Simulation summary

Within r2SCAN, the gadolinium indium oxide GdIn3O6 (Pc, no. 7) (remark: the magnetic order is undecided) is found to have a magnetic moment of 0.0 μB/atom. Within r²SCAN+rVV10, GeSi2Te5 (Pc, no. 7) is found to have an average volume per atom of 32 Å³ per atom. Within r²SCAN+rVV10, the magnesium tin nitride MgSn5N4 (P2/m, no. 10) is found to have a calculated band-gap energy of 0.0 eV. NiZrN2 (C2/m) was studied in r2SCAN, where its formation enthalpy equals -0.9 eV/atom.